Calculated properties

Compound & System & Method & Remark & Result \\
\hline
Ru(CH₃CH(CH₂)CH₃)Cl₃* dissociation to RuCl₃* and CH₃CH(CH₂)CH₃* on Al-terminated RuAl(100) & - & harmonic transition-state theory on r2SCAN+rVV10//rev-vdW-DF2 & the same calculation in rev-vdW-DF2 missed its lab check on barriers & log10 k_fwd (s⁻¹) at 200 °C -2.4; log10 k_fwd (s⁻¹) at 300 °C 0.2; log10 k_fwd (s⁻¹) at 400 °C 2.1 \\
F + Pt system (two neutral atoms in free space) & lowest electronic state found, classical scattering by the repulsive part of the potential, by centre-of-mass energy & scalar-relativistic MP2 & not checked against measurements & σMT(E = 100 eV) 3.10 Å²; σMT(E = 300 eV) 1.92 Å²; σMT(E = 1000 eV) 1.02 Å²; σMT(E = 3000 eV) 0.503 Å² \\
OH-terminated amorphous HfO₂ (6.7 OH nm⁻²) & H2 adsorbed on a full inhibitor layer of butylphosphonic acid (bound by BuPO3H2 + OH* → PC4H10O3* + H2O; 3.3 per nm²), 1.19 nm² cell, gas at 10 Pa & transition-state theory on optB88-vdW//r2SCAN+rVV10 & r2SCAN+rVV10 missed its lab check on layers' densities and losses; one patch of a glass that a learned potential made & base-10 logarithm of the equilibrium fractional coverage of the intact adsorbate at 250 °C, without reactions -6.4 \\
gas-phase reaction RuCpCl(CO)2 → RuCpCl(CO) + CO & - & a collision-limit estimate on PBE0-D3(BJ) & not checked against measurements & upper-bound log10 k(p→∞) at 200 °C, with k in s⁻¹ -0.3; upper-bound log10 k(p→∞) at 300 °C, with k in s⁻¹ 2.9; upper-bound log10 k(p→∞) at 400 °C, with k in s⁻¹ 5.1 \\
gaseous TiF3(NH2)⁻ & doublet, anion of: amidotrifluorotitanium & ωB97X-D3(BJ) & - & highest Hirshfeld spin population among the fluorine atoms 0.03; Hirshfeld spin density on the amido ligand 0.04 \\
free-standing TiO₂(100) thin film (rutile, P42/mnm, 6 cation layers) & 2×2 cell, with 8 H2O taken up on each face per 54 Å² cell & one-shot HSE06 on r2SCAN+rVV10 orbitals and geometries & this method missed its lab check; some molecules are loosely bound and turn easily; sensitive to the arrangement of H; the k-mesh can miss a band edge & ionisation energy from the bulk band edge (mean of both faces) 6.89 eV \\
O-deficient orthorhombic Pca2_1 Hf₀.₇₅Zr₀.₂₅O₂ with uncompensated vacancies on 4.69% of the O sites & stress-free, one quasi-random Hf24Zr8O61 cell & r2SCAN+rVV10 & not checked against measurements & cell parameter a 5.236 Å; cell length b 5.026 Å; c-axis lattice parameter 5.035 Å \\
gaseous RuCl2 & name: ruthenium dichloride & ωB97X-D3(BJ) & - & Ru(center)–Cl(ligand) distance 2.236 Å; angle subtended at Ru by two Cl atoms 180 degrees \\